First-principles data

| formula | case | method | remark | thermodynamic charge-state transition energy (+1/0) measured from the valence band top of 4H-SiC [eV] |
|---|---|---|---|---|
| interstitial H near the interface of nitrided SiO2 on 4H-SiC(11-20) | 1.5 Å into the 4H-SiC from interface 2, bonded to 1 N at charge +1, bonded to 2 Si at charge -1 | TASK | one site in one model; a metastable level in HSE06; the same calculation in HSE06 missed its lab check | 1.66 |